First-principles data

formula & symmetry & case & method & IP [eV] \\
\hline
In5P2As3 & R3m & (11-20) surface, 8.6 Å film & GGA-PBE & 5.03 \\